Formula & Symmetry & System & Method & Remark & Result \\
\hline
ScTiCN & R3m & (11-20) surface, 4.7 Å film & DFT-PBE & doubtful & DOS near E$_{F}$ (about ±0.2 eV) 0.332 states/eV per atom \\
NbTiBa$_{2}$S$_{6}$ & P-3m1 & - & DFT-PBEsol & - & DOS near E$_{F}$ (about ±0.2 eV) 0.111 states/eV per atom \\
CuBa & P6$_{3}$/mmc & (10-10) surface plane, 3.9 Å slab & PBE+D3(BJ) & doubtful & DOS near E$_{F}$ (about ±0.2 eV) 0.886 states/eV per atom \\
CuNiSe$_{2}$S$_{2}$ & P2/m & - & DFT-PBEsol & - & DOS near E$_{F}$ (about ±0.2 eV) 0.547 states/eV per atom \\
CuAu-type BiNa & - & (110) surface plane, 4.8 Å slab & r2SCAN+D4 & - & DOS near E$_{F}$ (about ±0.2 eV) 0.253 states/eV per atom \\
CrB-type YGe & - & (010) surface plane, 10.8 Å slab & PW91 & - & DOS near E$_{F}$ (about ±0.2 eV) 0.577 states/eV per atom \\
B2 RuTi & - & (110) surface plane, 10.9 Å slab & DFT-PBEsol & - & DOS near E$_{F}$ (about ±0.2 eV) 0.716 states/eV per atom \\
Nb$_{2}$CN & R-3m & (10-10) surface plane, 3.6 Å slab & DFT-r2SCAN & - & DOS near E$_{F}$ (about ±0.2 eV) 0.412 states/eV per atom \\
Nb$_{4}$N$_{5}$ & I4/m & (001) surface plane, 6.4 Å slab & DFT-PBEsol & - & DOS near E$_{F}$ (about ±0.2 eV) 0.341 states/eV per atom \\
NbPS & Immm & - & DFT-r2SCAN & - & DOS near E$_{F}$ (about ±0.2 eV) 0.472 states/eV per atom \\
Al$_{3}$Cu$_{2}$ & I4/mmm & - & DFT-PBEsol & - & DOS near E$_{F}$ (about ±0.2 eV) 0.337 states/eV per atom \\
Pd$_{2}$PtFe$_{3}$ & P4/mmm & (110) surface plane, 7.7 Å slab & DFT-PBE & - & DOS near E$_{F}$ (about ±0.2 eV) 0.989 states/eV per atom; spin polarization ratio near the Fermi energy -66.67 %; maximum atom-resolved spin moment 3.139 μ_B \\
cubic GaV$_{4}$S$_{8}$ & - & (001) surface plane, 9.6 Å slab & DFT-r2SCAN & - & DOS near E$_{F}$ (about ±0.2 eV) 0.134 states/eV per atom; spin polarization ratio near the Fermi energy -88.06 %; maximum atom-resolved spin moment 1.470 μ_B \\
CuO & - & thin film exposing the (101) face, approximately 8 Å thick, with S on the outermost O sites & AM05 & doubtful: the cells may be in different spin or electronic states, so their differences needn't come from the stated change & DOS near E$_{F}$ (about ±0.2 eV) 0.501 states/eV per atom; spin polarization ratio near the Fermi energy 4.46 %; maximum atom-resolved spin moment 0.198 μ_B \\
InCdAg & Fmmm & (110) surface plane, 4.7 Å slab & DFT (LDA) & doubtful & DOS near E$_{F}$ (about ±0.2 eV) 0.304 states/eV per atom \\
NiCoSi$_{4}$ & P4/mmm & (101) surface plane, 12.3 Å slab & DFT-PBE & - & DOS near E$_{F}$ (about ±0.2 eV) 0.261 states/eV per atom \\